compound; system; method; remark; lattice thermal conductivity κ_L (300 K, 1e17 defects/cm³) [W m⁻¹ K⁻¹]; lattice component of the thermal conductivity at room temperature with 1 × 10¹⁸ defects per cm³ [W m⁻¹ K⁻¹]; lattice heat conductivity for 1 × 10¹⁹ defects per cubic centimeter at room temperature [W m⁻¹ K⁻¹]; lattice thermal conductivity κ_L (300 K, 1e20 defects/cm³) [W m⁻¹ K⁻¹]
zinc-blende silicon carbide; Co substituting for C, defect charge +2, 1 unpaired spin, Co shifted off its lattice site, akin to an interstitial-vacancy complex, no phonon scattering by electrons or holes; r²SCAN + T-matrix and Boltzmann transport; "this method missed its lab check on dopants that give free carriers; the defect's scattering is probably a little low; leaves out scattering by the defect's spin or reorientation; may not be converged in the phonon mesh; rough, as a distortion around the defect is nearly unstable"; 501; 471; 336; 136